DFT results

Q: What does r²SCAN give for the 193Ir Mössbauer spectrum of Ca<sub>2</sub>Rh<sub>3</sub>IrGa<sub>4</sub> (space group P-4m2)?
A: The quadrupole splitting ΔE<sub>Q</sub> of Ir is 4.01 mm/s, the V<sub>zz</sub>(Ir) is 26.0 ×10²¹ V/m² and the Ir quadrupolar asymmetry parameter η<sub>Q</sub> is 0.00.

Task: estimate the r²SCAN result for the interface between ScZr and a-SiO<sub>2</sub> (remark: a learned potential made the glass; the effective work function missed its lab check).
Answer: unrelaxed work of separation 3.049 J/m²

Q: What does r2SCAN+rVV10 give for Ag(111) in contact with NaCl(001) (rock salt structure)?
A: The interface spacing is 3.07 angstrom.

Task: estimate the r²SCAN result for Ba<sub>2</sub>SrZn<sub>2</sub> (space group Cmmm).
Answer: N(E<sub>F</sub>) 0.73 per eV per atom

Q: What does r2SCAN + spin-orbit coupling give for VRu<sub>4</sub>Si<sub>3</sub> (space group P4/mmm)?
A: The MAE/V is -0.059 MJ/m³ and the anisotropy energy E<sub>ani</sub> is -0.037 meV per magnetic atom.

Task: estimate the r2SCAN+rVV10 shifted to the HSE06 gap result for AgPd<sub>2</sub>F<sub>11</sub> (space group Ibam).
Answer: refractive index at a wavelength of 589 nm 1.33

Q: What does r2SCAN + spin-orbit coupling give for MoFe<sub>2</sub>Pt<sub>8</sub> (space group C2/m)?
A: The MAE/V is 1.27 MJ/m³, the anisotropy energy E<sub>ani</sub> is 0.65 meV per magnetic atom, the μ₀H_a is 5.4 T, the magnetic hardness parameter √(K/(μ₀M_s²)) is 2.15 and the theoretical limit of the magnetic energy product (BH)_max is 69 kJ/m³.

Task: estimate the r²SCAN result for AuTi2S4 (space group Fd-3m).
Answer: spin wave stiffness parameter D<sub>sw</sub> 820 meV Å² and exchange stiffness constant 2.2 pJ/m

Task: estimate the r²SCAN result for YHf2Ir2 (space group I4/mmm).
Answer: V<sub>zz</sub>(Ir) -14.7 ×10²¹ V/m², Ir quadrupolar asymmetry parameter η<sub>Q</sub> 0.00, magnitude of the Ir quadrupole coupling constant 290 MHz and highest nuclear quadrupole resonance frequency of iridium 145 MHz

Q: What does r2SCAN with HSE06 band edges give for niobium on the zirconium site in CaZrV<sub>2</sub>O<sub>8</sub> (space group I-4m2) (at the chemical potential limit most favorable to the defect)?
A: The defect formation energy at mid-gap is 0.01 eV.

Q: What does r²SCAN give for Ba<sub>6</sub>RhPt<sub>2</sub>Au (space group R3)?
A: The V<sub>zz</sub>(Rh) is -1.64 ×10²¹ V/m², the Rh quadrupolar asymmetry parameter η<sub>Q</sub> is 0.00, the V<sub>zz</sub>(Au) is -7.26 ×10²¹ V/m², the Au quadrupolar asymmetry parameter η<sub>Q</sub> is 0.00, the magnitude of the Au quadrupole coupling constant is 96.0 MHz and the highest nuclear quadrupole resonance frequency of gold is 48.0 MHz.

Q: What does r2SCAN + spin-orbit coupling give for HgMnBr<sub>3</sub> (space group C2/m)?
A: The manganese orbital moment m<sub>orb</sub> for the [−0.48 1 0.13] spin direction is 0.013 Bohr magnetons and the manganese orbital moment m<sub>orb</sub> for the [0.25 1 −0.84] spin direction is 0.013 Bohr magnetons.

Q: What does r2SCAN + spin-orbit coupling give for NbFe<sub>2</sub>Pt (space group P4/mmm)?
A: The MAE/V is 0.56 MJ/m³, the anisotropy energy E<sub>ani</sub> is 0.097 meV per magnetic atom, the μ₀H_a is 2.3 T, the magnetic hardness parameter √(K/(μ₀M_s²)) is 1.37 and the theoretical limit of the magnetic energy product (BH)_max is 75 kJ/m³.

Q: What does r2SCAN+rVV10 give for KTlOsCl<sub>6</sub> (space group C2)?
A: The effective mass of electrons is 8.40 m_e.

Task: estimate the r2SCAN+rVV10 result for NpF5 (space group I4/m).
Answer: average net Bader charge per Np atom 3.04 e and average net Bader charge per F atom -0.61 e

Q: What does r2SCAN+rVV10 give for Pd(111) in contact with Mo<sub>2</sub>C(101) (ζ-Fe2N structure)?
A: The ideal work of separation is 3.71 J/m², the work of adhesion (capped at twice the metal surface energy) is 3.58 J/m² and the θ<sub>c</sub> is 0 °.